Computed values

[r²SCAN] V2MnRh [P4/mmm]: plasma energy = 4.96 eV, root-mean-square Fermi velocity = 4.03 ×10⁵ m/s, bulk resistivity × electron mean free path = 8.84 ×10⁻¹⁶ Ω m², lowest plasma frequency ωp = 4.79 eV, maximum plasma frequency = 5.29 eV, best-axis ρλ = 8.48 ×10⁻¹⁶ Ω m²
[r²SCAN] TaV5W4 [P4/mmm]: plasma energy = 6.40 eV, root-mean-square Fermi velocity = 4.73 ×10⁵ m/s, bulk resistivity × electron mean free path = 6.22 ×10⁻¹⁶ Ω m², lowest plasma frequency ωp = 5.10 eV, maximum plasma frequency = 6.96 eV, best-axis ρλ = 5.16 ×10⁻¹⁶ Ω m²
[r²SCAN] Y4Pt3Au [Pmm2]: plasma energy = 4.46 eV, root-mean-square Fermi velocity = 5.10 ×10⁵ m/s, bulk resistivity × electron mean free path = 13.9 ×10⁻¹⁶ Ω m², lowest plasma frequency ωp = 3.20 eV, maximum plasma frequency = 5.28 eV, best-axis ρλ = 10.2 ×10⁻¹⁶ Ω m²
[r²SCAN] CaScNi4 [F-43m]: plasma energy = 3.75 eV, root-mean-square Fermi velocity = 2.75 ×10⁵ m/s, bulk resistivity × electron mean free path = 10.3 ×10⁻¹⁶ Ω m²
[r²SCAN] Pd5Cu4Au [P4/mmm]: plasma energy = 5.44 eV, root-mean-square Fermi velocity = 5.04 ×10⁵ m/s, bulk resistivity × electron mean free path = 10.6 ×10⁻¹⁶ Ω m², lowest plasma frequency ωp = 4.95 eV, maximum plasma frequency = 5.67 eV, best-axis ρλ = 9.94 ×10⁻¹⁶ Ω m²
[r²SCAN] BaLaAl2Ge [Cmcm]: plasma energy = 2.47 eV, root-mean-square Fermi velocity = 4.21 ×10⁵ m/s, bulk resistivity × electron mean free path = 35.0 ×10⁻¹⁶ Ω m², lowest plasma frequency ωp = 0.46 eV, maximum plasma frequency = 3.35 eV, best-axis ρλ = 19.5 ×10⁻¹⁶ Ω m²
[r²SCAN] HfTi3Pd12 [P4/mmm]: plasma energy = 2.23 eV, root-mean-square Fermi velocity = 3.01 ×10⁵ m/s, bulk resistivity × electron mean free path = 38.7 ×10⁻¹⁶ Ω m², lowest plasma frequency ωp = 1.84 eV, maximum plasma frequency = 2.40 eV, best-axis ρλ = 33.2 ×10⁻¹⁶ Ω m²
[r²SCAN] HfNi7As2 [I4/mmm]: plasma energy = 3.32 eV, root-mean-square Fermi velocity = 3.85 ×10⁵ m/s, bulk resistivity × electron mean free path = 18.7 ×10⁻¹⁶ Ω m², lowest plasma frequency ωp = 2.89 eV, maximum plasma frequency = 3.51 eV, best-axis ρλ = 16.5 ×10⁻¹⁶ Ω m²